Simulation summary

Formula	Symmetry	Case	Method	Remark	Spin-up minus spin-down electron count in the atom's Voronoi cell [electrons]	Integrated d spin density inside the atomic PAW sphere [electrons]
Hf1 O2	Pca2$_{1}$, orthorhombic	$\mathrm{Al_{Hf}}$–$\mathrm{Ta_{Hf}}$ complex, charge -1, spin 1/2, about C1 symmetry, nucleus: Hf with 7 O at 2.02 to 2.28 Å, 3.42 Å from the atom with the most spin	hybrid DFT (HSE06)	the electron may be partly the host's own	0.006	0.006